amorphous SiO₂ with 4.1 F atoms/nm², C atom (in C2H4O; bonded to H, O and C, and to O of the surface) of reacted MeCHO (inserted into a surface Si-O bond), surface coverage 0.69 nm⁻² by HSE06 ΔSCF on r2SCAN+rVV10 geometries (remark: its lab check passed, but had no case like this; one small patch, and a learned potential made the glass; the surface is metastable, as it has a lower form; other products may be lower) -> core-level C 1s binding energy (from the vacuum level of the adsorbate-free surface, calibrated to one measured line) 294.57 eV
clean monoclinic HfO₂(1̄11) slab, C atom (bonded to H and 2 C, and to Hf of the surface) of intact adsorbed acetylacetone (enol), surface coverage 0.76 nm⁻² by HSE06 ΔSCF on r2SCAN+rVV10 geometries (remark: its lab check passed, but had no case like this; at best metastable, as a reacted form is lower) -> core-level C 1s binding energy (from the vacuum level of the adsorbate-free surface, calibrated to one measured line) 289.43 eV
bare Ru(0001), C atom (bonded to H and 2 C, and to 2 Ru of the surface; one of 2 alike) of intact adsorbed Pt(MeCp)Me3, coverage 0.99 per nm² by PBEsol ΔSCF on r2SCAN+rVV10 geometries (remark: its lab check passed, but had no case like this; partly dissociated, with a bond stretched by over 18%; at best metastable, as a reacted form is lower) -> core-level C 1s binding energy (from the Fermi level, calibrated to one measured line) 284.68 eV
bare AlN(101̄0) surface, C atom (in C2H5O; bonded to 3 H and C) of reacted EtOH (split into C2H5O (on Al) and H (on N)), surface coverage 1.08 nm⁻² by r2SCAN ΔSCF on r2SCAN+rVV10 geometries (remark: its lab check passed, but had no case like this; other products may be lower) -> core-level C 1s binding energy (from the vacuum level of the adsorbate-free surface, calibrated to one measured line) 289.75 eV
bare amorphous InGaZnO₄ substrate, C atom (bonded to 3 H and N; one of 6 alike) of intact adsorbed ZrCp(NMe2)3, surface coverage 0.86 nm⁻² by HSE06 ΔSCF on r2SCAN+rVV10 geometries (remark: its lab check passed, but had no case like this; one small patch, and a learned potential made the glass; at best metastable, as a reacted form is lower) -> core-level C 1s binding energy (from the vacuum level of the adsorbate-free surface, calibrated to one measured line) 291.09 eV
bare amorphous Al2O3, C atom (in C2H6Al; bonded to 3 H and Al, and to Al of the surface) of reacted AlMe2Cl (split into C2H6Al (on Al and O) and Cl (on Al)), coverage 0.90 per nm² by r2SCAN ΔSCF on r2SCAN+rVV10 geometries (remark: its lab check passed, but had no case like this; one small patch, and a learned potential made the glass; other products may be lower) -> core-level C 1s binding energy (from the vacuum level of the adsorbate-free surface, calibrated to one measured line) 290.55 eV
bare NiAl(110) surface, C atom (bonded to 3 H and Al, and to Al of the surface) of intact adsorbed AlMe3, surface coverage 1.08 nm⁻² by r2SCAN ΔSCF on r2SCAN+rVV10 geometries (remark: its lab check passed, but had no case like this) -> core-level C 1s binding energy (from the Fermi level, calibrated to one measured line) 283.36 eV
bare RuAl(110), C atom (in C8H12Pt; bonded to 3 C) of reacted Pt(MeCp)Me3 (split into C8H12Pt (on Al and Ru), CH3 (on Al and Ru) and H (on Ru)), coverage 1.00 per nm² by r2SCAN ΔSCF on r2SCAN+rVV10 geometries (remark: its lab check passed, but had no case like this; other products may be lower) -> core-level C 1s binding energy (from the Fermi level, calibrated to one measured line) 283.92 eV
adsorbate-free Mo (110) facet, C atom (in C4H9S; bonded to 2 H and 2 C; the higher in binding energy of 2 such) of reacted BuSH (split into C4H9S (on Mo) and H (on Mo)), surface coverage 0.89 nm⁻² by RPBE ΔSCF on r2SCAN+rVV10 geometries (remark: its lab check passed, but had no case like this; other products may be lower) -> core-level C 1s binding energy (from the Fermi level, calibrated to one measured line) 285.06 eV
Ir(111), with a quarter layer of O in fcc hollows (2×2), C atom (in CO; bonded to O, and to Ir of the surface) of reacted COS (split into CO (on Ir) and S (on Ir)), coverage 0.98 per nm² by r2SCAN ΔSCF on r2SCAN+rVV10 geometries (remark: its lab check passed, but had no case like this; other products may be lower) -> core-level C 1s binding energy (from the Fermi level, calibrated to one measured line) 286.10 eV
gaseous diisopropylamine (HNiPr2), C atom (bonded to 3 H and C; one of 4 alike), free molecule by PBEsol ΔSCF on r2SCAN+rVV10 geometries -> core-level C 1s binding energy (from the vacuum level, calibrated to one measured line) 290.36 eV, core-level C 1s binding-energy shift (relative to C bonded to 4 H in gaseous CH4) -0.48 eV
bare β-Si3N4(0001), C atom (in C3H8N; bonded to 2 H, N and C) of the adsorbed product of the step Hf(NEtMe)4 → Hf(NEtMe)3* + NEtMe*, coverage 0.67 per nm² by PBEsol ΔSCF on r2SCAN+rVV10 geometries (remark: its lab check passed, but had no case like this; the surface is metastable, as it has a lower form; the product may have lower forms) -> core-level C 1s binding energy (from the vacuum level of the adsorbate-free surface, calibrated to one measured line) 290.85 eV